Calculated properties

At the HSE06 + one-dimensional multiphonon theory level, F on O's site next to interstitial H in monoclinic HfO2 (space group P21/c) (on the O site with 3 Hf neighbours at a mean 2.08 Å, net spin 0 μB at charge 0 and 1 μB at charge -1) (remark: one charge is never the lowest (negative U); from an extrapolated curve; such values missed their lab check badly, and real capture can be far faster) shows a direct multiphonon electron capture cross-section at 300 K, charge state 0 of 1.3e-16 cm², a direct multiphonon electron capture cross-section at 150 K, charge state 0 of 5.6e-18 cm², a direct multiphonon electron capture cross-section at 450 K, charge state 0 of 5.3e-16 cm², a C$_n$ (300 K, direct multiphonon capture, defect charge q = 0 before capture) of 1.2e-09 cm³/s and an activation energy of the electron capture cross-section near 300 K, charge state 0 of 0.10 eV.